Calculations on Sn2AlCuO6 (R3) (external pressure of 16 GPa) with SevenNet-0 (machine-learned potential) (remark: without LO-TO splitting) yield an ω_max(Γ) of 731 cm-1.
Calculations on rock-salt ZrC (Fm-3m) (+3% biaxial strain in the (110) plane, other dimensions held) with HSE06 hybrid DFT (remark: without LO-TO splitting) yield an ω_max(Γ) of 383 cm-1. In the lab, unstrained ZrC (Fm-3m) shows a zone-centre TO phonon of 13 THz (zone-centre optical mode, TO and LO not distinguished).
With r2SCAN meta-GGA, we obtain for hexagonal SnFe3 (under biaxial strain of +2.4% in the (0001) plane) (remark: without LO-TO splitting) an ω_max(Γ) of 266 cm-1.
With r2SCAN meta-GGA, we obtain for CsF2 (I4/mmm) (under +1.8% shear between [110] and [001]) (remark: doubtful: the cell may not be fully relaxed; without LO-TO splitting) an ω_max(Γ) of 321 cm-1.
With PET-OMAD-S (machine-learned potential), we obtain for Ga2RuV5 (P-4m2) (remark: without LO-TO splitting) an ω_max(Γ) of 281 cm-1.
With r2SCAN+rVV10, we obtain for CoC2N2S2 (C2/m) (remark: without LO-TO splitting) an ω_max(Γ) of 2172 cm-1.
With r2SCAN meta-GGA, we obtain for MgSrAsO4F (C2/c) (remark: without LO-TO splitting) an ω_max(Γ) of 845 cm-1.
With AM05, we obtain for NiAs-type NbS (remark: without LO-TO splitting) an ω_max(Γ) of 402 cm-1.